First-principles data

Y$_{3}$CoZn$_{2}$ [P4/mmm] by r²SCAN -> heat of formation -0.33 eV/atom
VTa$_{2}$Si$_{2}$ [P4/mbm] by PBEsol -> heat of formation -0.59 eV/atom
ordered NaZnSb$_{0.5}$As$_{0.5}$ [P$\bar{4}$m2] by MS1 -> heat of formation -0.21 eV/atom
Sc$_{4}$GeAsTe$_{2}$ [P2/m] by HSE06 -> heat of formation -1.37 eV/atom
Nb4CdGaC2 [P-6m2] by PBEsol -> heat of formation -0.53 eV/atom
Cd3MgS3Se [P4/mmm] by MS2 (remark: doubtful: it includes the strain energy of another functional's geometry) -> heat of formation -0.77 eV/atom
Nb$_{3}$MnO$_{6}$ [P6$_{3}$22] by PBEsol -> heat of formation -2.35 eV/atom
Fe$_{2}$MnNi$_{5}$ [Pmmm] by SevenNet-0 (machine-learned potential) -> heat of formation 0.01 eV/atom
Zr$_{6}$GeSb$_{2}$ [P$\bar{6}$2m], P$\bar{6}$2m configuration, 42% heteroatomic pairs by HSE06 (remark: doubtful: it includes the strain energy of another functional's geometry) -> heat of formation -0.76 eV/atom
Cs$_{2}$SiAsP [Ima2] by r²SCAN -> heat of formation -0.61 eV/atom
SrScNi$_{2}$Ga$_{2}$ [P$\bar{3}$m1] by rev-vdW-DF2 -> heat of formation -0.54 eV/atom
Ti6CSe2 [C2/m] by PET-OMat-S (machine-learned potential) -> heat of formation -0.78 eV/atom
BaLi$_{2}$Si [P6$_{3}$/mmc] by PBEsol -> heat of formation -0.24 eV/atom
Ca4AuCu3 [Pmm2] by MS0 (remark: doubtful: it includes the strain energy of another functional's geometry) -> heat of formation -0.30 eV/atom
Pd₄NdCa₃ [P4/mmm] by r²SCAN -> heat of formation -0.70 eV/atom
NbRuCoIr [F-43m] by PBEsol -> heat of formation 0.10 eV/atom
PdAuCu$_{2}$In$_{8}$ [I4/mmm] by r²SCAN -> heat of formation -0.24 eV/atom
V$_{2}$CoIrSi$_{2}$ [P$\bar{4}$m2] by PBEsol -> heat of formation -0.60 eV/atom
Ge$_{3}$Bi$_{2}$Se$_{3}$Te$_{3}$ [R3m] by r2SCAN+rVV10 -> heat of formation -0.16 eV/atom
HgGa$_{2}$S$_{2}$Se$_{2}$ [P1] by r²SCAN -> heat of formation -0.64 eV/atom
dicalcium plumbide [Pnma] by PET-OMat-S (machine-learned potential) -> heat of formation -0.56 eV/atom [experiment: formation enthalpy -51.5 kcal/mol (298 K)]
GaAl$_{6}$NAs$_{6}$ [Cm] by PBEsol -> heat of formation -0.45 eV/atom
ordered BePbS$_{0.5}$Se$_{1.5}$ [P3m1] by MACE-MPA-0 (machine-learned potential) -> heat of formation -0.52 eV/atom
NbPd2 [Immm] by RPA@r2SCAN (remark: doubtful: it includes the strain energy of another functional's geometry) -> heat of formation -0.47 eV/atom
BaIrGa2 [Cmcm] by SevenNet-0 (machine-learned potential) (remark: doubtful: it relaxed to a cell whose proportions differ from the given one's by over 8%) -> heat of formation -0.56 eV/atom
Zr$_{4}$NbN$_{5}$ [R$\bar{3}$m] by r²SCAN -> heat of formation -1.83 eV/atom
PbHg$_{3}$Te$_{4}$ [Amm2], Imm2-ordered by r²SCAN (remark: doubtful: a label or description may not fit the structure that was computed) -> heat of formation -0.17 eV/atom
Y$_{3}$Sc$_{2}$Al$_{2}$N$_{7}$ [I4/mmm] by r²SCAN -> heat of formation -1.67 eV/atom
ScAgSe$_{2}$ [P$\bar{4}$2$_{1}$m] by HSE06 (remark: doubtful: it includes the strain energy of another functional's geometry) -> heat of formation -1.25 eV/atom
NaCrTe2 [R-3m] by r²SCAN -> heat of formation -0.55 eV/atom
Tl2RbAsF6 [Fm-3m] by r²SCAN -> heat of formation -2.17 eV/atom
U$_{2}$NiCdSn$_{2}$ [P$\bar{6}$m2] by PBEsol -> heat of formation 0.01 eV/atom